compound	space group	theory	result
CoSn	Pnma	r²SCAN	nearest neighbours (Co–Sn) 2.54 Å
triclinic NaCu3F8	P-1	r²SCAN	nearest neighbours (Cu–F) 1.89 Å; nearest neighbours (Na–F) 2.22 Å
monoclinic Rb3KCu2P2	Pm	r²SCAN+rVV10	nearest neighbours (Cu–P) 2.22 Å; nearest neighbours (Rb–K) 3.40 Å; nearest neighbours (Rb–P) 3.41 Å; nearest neighbours (Rb–Rb) 3.44 Å
tetragonal Y2Pt3GeSi4	P-4m2	r²SCAN	nearest neighbours (Pt–Si) 2.35 Å; nearest neighbours (Ge–Si) 2.50 Å; nearest neighbours (Y–Si) 3.20 Å
Ba3ZnIn2	Cmmm	r²SCAN	nearest neighbours (Ba–Zn) 3.53 Å; nearest neighbours (Ba–In) 3.63 Å
trigonal KTlNiF6	P-31c	r²SCAN+U	nearest neighbours (Ni–F) 2.01 Å; nearest neighbours (Tl–F) 2.18 Å; nearest neighbours (K–F) 2.66 Å
orthorhombic HgGeSe	Pmn21	r²SCAN+rVV10	nearest neighbours (Ge–Se) 2.55 Å; nearest neighbours (Hg–Ge) 3.24 Å
monoclinic CsKTlCl3	P21/m	r²SCAN+rVV10	nearest neighbours (Tl–Cl) 3.05 Å; nearest neighbours (K–Cl) 3.11 Å; nearest neighbours (Cs–Cl) 3.45 Å